DFT results

## sinoite (disilicon dinitride oxide), Bi-for-Si substitution, charge -2, spin 1/2, about C1 symmetry, nucleus: N with 2 Si at 1.67 to 1.68 Å and 1 Bi at 2.24 Å, 2.24 Å from the atom with the most spin
PBEsol on HSE06 geometries results
remark: this charge is never the stable one
isotropic part of the nitrogen-14 hyperfine tensor: 8.98 MHz
axial part b of the ¹⁴N hyperfine interaction (A∥ = a_iso + 2b): 1.61 MHz
¹⁴N quadrupole coupling constant e²qQ/h: -2.13 MHz
integrated spin magnetization in the atom's Voronoi volume: 0.042 electrons

## lanthanum and molybdenum co-doped Hf0.5Zr0.5O2, monoclinic P21/c polymorph, 12.5% and 6.25% of cation sites respectively, stress-free, one quasi-random Hf13Zr13La4Mo2O64 cell
HSE06 results
remark: not checked against measurements; the monoclinic phase is strongly distorted
shortest cell edge in the pseudocubic setting: 5.161 Å
intermediate pseudocubic lattice constant: 5.219 Å
longest cell edge in the pseudocubic setting: 5.495 Å

## zincblende indium monophosphide (F-43m, No. 216), Be-for-In substitution next to a S-for-P substitution, charge 0, C3v symmetry
PBEsol at r²SCAN's lattice results
average Be–P bond length (3 bonds of the defect Be, 64-site supercell, single k-point): 2.251 Å

## amorphous-phase InGaZnO4, reaction In-O + NH3 → In-NH2 + H-O of one molecule with one In-O bond, at one 2.27 Å bond picked for a low product, with the attacked In bonded to 5 O, and the leaving O to 1 Ga, 2 Zn and 1 In at angles of 90°, 95° and 118° to the bond
PBE0-D3(BJ) on r²SCAN+rVV10 geometries results
remark: the same calculation in r2SCAN+rVV10 missed its lab check on reaction energies; a learned potential made the glass; other bonds change too; the search is unsure in glasses with a metal; the attacked bond doesn't fully break; includes a lasting rearrangement of the glass
energy of reaction from the separated gas molecule and glass, negative when energetically favored: -0.15 eV